[r2SCAN meta-GGA] monoclinic HfPtP2Cl2 (space group P2/m, monoclinic): formation energy = -0.58 eV per atom
[PW91] monoclinic Y6ScInN8 (space group P2/m, monoclinic) (remark: doubtful: it includes the strain energy of another functional's geometry): formation energy = -1.53 eV per atom